## ordered In0.5Ga0.5Se (space group P-3m1), 2D sheet, layer count 3
PBE+D3(BJ) results
computed minimum direct band gap: 0.905 eV

## Mg4S2TeSe (space group Pm)
r²SCAN results
remark: doubtful: it includes the strain energy of another functional's geometry
heat of formation: -1.42 eV per atom

## Heusler Co2MnGa (space group Fm-3m), (110) surface, 6.1 Å film
GGA-PBE results
density of states N(E) averaged over approximately EF ± 0.2 eV: 0.977 states/eV per atom
spin polarization near the Fermi level: -6.65 %
maximum site-projected spin moment: 3.173 μ_B

## Sn2Si4C5Ge (space group P3m1)
LDA results
density of states N(E) averaged over approximately EF ± 0.4 eV: 0.123 states/eV per atom

## ordered Sn0.5Ge0.5S0.5Te0.5 (space group R3m), point defect Bi_{Ge}, site fraction 1/7
LDA results
remark: doubtful: it includes the strain energy of another functional's geometry
substitutional energy: 0.57 eV

## Sn2AsBr (space group Pmn21), sheet, 1 layer
HSE06 results
computed energy band gap: 0.98 eV

## ordered Ge0.25Si0.75 (space group Pmma), neutral point defect V_{Ge}, 32 atoms per supercell
r²SCAN results
computed HOMO-LUMO energy gap ΔEHL: 0.000 eV

## ordered SrHf0.5Ti0.5O3 (space group Fm-3m)
GGA-PBEsol results
average volume per atom: 12.9 Å^3/atom

## (100) rutile-type RhO2 surface, d_slab = 4.5 Å
GGA-PBE results
vacuum work function: 6.24 eV

## (100) KGaF4 surface (space group I-4m2), d_slab = 7.4 Å
GGA-PBEsol results
ionization energy: 8.57 eV

## ordered W0.8Mo0.2S2 (space group Cm), 2D sheet, layer count 2
PBE+D3(BJ) results
remark: doubtful
E_vac − E_CBM: 3.99 eV

## ordered Al0.5Ga0.5P0.5As0.5 (space group Pmc21)
LDA results
excess enthalpy over a mechanical mixture of Pmc21 Al2PAs and Pmc21 Ga2PAs: 4.164 meV per atom